Computed values

PBEsol on rescaled r²SCAN geometries run on Al (space group Fm-3m), cleavage through a sheet of Pt on Al sites in the (111) plane, 3.63 Pt per nm² or 1 per 4 primitive cells of the plane, neutral cell, cut between atomic planes 2.30 Å apart (remark: not checked against measurements) finished: change in the work of rigid separation from the pure host value, per platinum atom = 0.30 eV, σ_max of the rigid traction–separation curve (estimated at the r²SCAN peak position) = 14.0 GPa, relative shift of the maximum traction from the pure-crystal value, estimated at the opening of maximum traction in r2SCAN = 15.3 %